{"formula": "ordered In₁.₅Al₀.₅S₃", "sg": "R3", "xc": "r²SCAN", "hole mass (harmonic mean over directions) [m_e]": 0.712}
{"formula": "RbAlSbH", "sg": "P3m1", "xc": "GGA-PBEsol", "remark": "doubtful", "hole mass (harmonic mean over directions) [m_e]": 0.236}
{"formula": "Be₃PbS₃Se", "sg": "P3m1", "xc": "BLYP+U", "remark": "doubtful: the gap is so narrow that the bands may be inverted", "hole mass (harmonic mean over directions) [m_e]": 0.569}
{"formula": "SnHfSSe₃", "sg": "P3m1", "xc": "optB88-vdW", "hole mass (harmonic mean over directions) [m_e]": 0.299}
{"formula": "PbH2CdO2Cl2", "sg": "P3m1", "xc": "mBEEF", "hole mass (harmonic mean over directions) [m_e]": 1.844}
{"formula": "ordered Mg₀.₆Hg₀.₄Se", "sg": "R3m", "xc": "DFT-LDA", "hole mass (harmonic mean over directions) [m_e]": 0.140}
{"formula": "Cd4Sb3AsBr4", "sg": "Cm", "xc": "MS1", "hole mass (harmonic mean over directions) [m_e]": 1.270}
{"formula": "B₅P₂As₂Sb", "sg": "Imm2", "xc": "mTASK", "remark": "doubtful", "hole mass (harmonic mean over directions) [m_e]": 0.267}
{"formula": "In2Al2PSb3", "sg": "Pmm2", "xc": "GGA-PBEsol", "hole mass (harmonic mean over directions) [m_e]": 0.093, "shear modulus (Hill average) [GPa]": 26.47, "Young's modulus (Hill average) [GPa]": 68.17, "Poisson's ratio (Hill average)": 0.287, "Vickers hardness (empirical estimate) [GPa]": 3.998}
{"formula": "GdGeO", "sg": "C2/m", "xc": "HSE", "hole mass (harmonic mean over directions) [m_e]": 0.779, "largest spin moment on one atom [μB]": 6.942}
{"formula": "InGeS₃", "sg": "P3̄1m", "xc": "rVV10", "hole mass (harmonic mean over directions) [m_e]": 0.629, "shear modulus (Hill average) [GPa]": 24.74, "Young's modulus (Hill average) [GPa]": 63.15, "elastic constant C11 [GPa]": 97.49, "elastic constant C12 [GPa]": 35.67}
{"formula": "Rb₂Cu₂OSe", "sg": "Amm2", "xc": "DFT-LDA", "remark": "doubtful", "hole mass (harmonic mean over directions) [m_e]": 0.508}
{"formula": "GaAl₂PAs₂", "sg": "I4̄m2", "xc": "GGA-PBEsol", "hole mass (harmonic mean over directions) [m_e]": 0.228, "shear modulus (Hill average) [GPa]": 42.75, "Young's modulus (Hill average) [GPa]": 108.0, "elastic constant C11 [GPa]": 142.3, "elastic constant C12 [GPa]": 30.67}
{"formula": "RbTlHfF₆", "sg": "P312", "xc": "GGA-PBEsol", "remark": "doubtful", "hole mass (harmonic mean over directions) [m_e]": 5.729}
{"formula": "ordered Mg₀.₅Hg₀.₅S", "sg": "R3̄m", "xc": "GLLB-SC", "hole mass (harmonic mean over directions) [m_e]": 0.946}
{"formula": "K₂SrOsO₆", "sg": "Fm3̄m", "xc": "GGA-PBEsol", "remark": "doubtful", "hole mass (harmonic mean over directions) [m_e]": 2.703}
{"formula": "Li3WO3F3", "sg": "R3", "xc": "AK13", "hole mass (harmonic mean over directions) [m_e]": 4.686}
{"formula": "NaZnSeH", "sg": "R3̄m", "xc": "r2SCAN+SOC", "hole mass (harmonic mean over directions) [m_e]": 0.599}
{"formula": "ordered Ba₀.₅Sr₀.₅Nb₂O₆", "sg": "P2/m", "xc": "GGA-PBEsol", "remark": "doubtful", "hole mass (harmonic mean over directions) [m_e]": 1.739}
{"formula": "ordered Mg₀.₂Cd₀.₈S₀.₄Se₀.₆", "sg": "R3m", "xc": "TM", "hole mass (harmonic mean over directions) [m_e]": 0.310}
{"formula": "ordered Cs₀.₅Rb₀.₅ZnI₃", "sg": "Cm", "xc": "r²SCAN", "remark": "doubtful", "hole mass (harmonic mean over directions) [m_e]": 1.598}
{"formula": "ordered Cd₀.₇₅Zn₀.₂₅S₀.₇₅Te₀.₂₅", "sg": "R3m", "xc": "GGA-PBEsol", "hole mass (harmonic mean over directions) [m_e]": 0.242, "shear modulus (Hill average) [GPa]": 18.80, "Young's modulus (Hill average) [GPa]": 50.91, "elastic constant C11 [GPa]": 86.45, "elastic constant C12 [GPa]": 43.47}
{"formula": "ordered Al₂CS₀.₅Se₀.₅", "sg": "I4̄", "xc": "r²SCAN", "hole mass (harmonic mean over directions) [m_e]": 0.464}
{"formula": "MgCdZnS₃", "sg": "R3m", "xc": "DFT-LDA", "hole mass (harmonic mean over directions) [m_e]": 0.453}
{"formula": "Pb₄CdS₄Se", "sg": "R3m", "xc": "DFT-LDA", "remark": "doubtful: the gap is so narrow that the bands may be inverted", "hole mass (harmonic mean over directions) [m_e]": 0.155}
{"formula": "ordered Zn₀.₆Hg₀.₄Te", "sg": "R3m", "xc": "r²SCAN", "hole mass (harmonic mean over directions) [m_e]": 0.131}
{"formula": "CaMg₂S₃", "sg": "Immm", "xc": "GGA-PBEsol", "hole mass (harmonic mean over directions) [m_e]": 0.533, "shear modulus (Hill average) [GPa]": 46.42, "Young's modulus (Hill average) [GPa]": 114.3, "Poisson's ratio (Hill average)": 0.232, "longitudinal speed of sound in a polycrystal [km/s]": 7.041}
{"formula": "Lu₂Si₂O₇", "sg": "P2₁/c", "xc": "GGA-PBEsol", "remark": "doubtful", "hole mass (harmonic mean over directions) [m_e]": 1.811}
{"formula": "CdMnS₂", "sg": "Pmm2", "xc": "r2SCAN+rVV10", "remark": "not the ground state", "hole mass (harmonic mean over directions) [m_e]": 0.421, "largest spin moment on one atom [μB]": 4.432}
{"formula": "ordered ZnSn₀.₅Si₀.₅N₂", "sg": "I4̄", "xc": "BLYP", "hole mass (harmonic mean over directions) [m_e]": 1.183}
{"formula": "MgIn2S2Te2", "sg": "C2", "xc": "GGA-PBEsol", "remark": "doubtful", "hole mass (harmonic mean over directions) [m_e]": 0.252}
{"formula": "LaLu₃S₄TeSe", "sg": "P1", "xc": "r²SCAN", "remark": "doubtful", "hole mass (harmonic mean over directions) [m_e]": 0.877}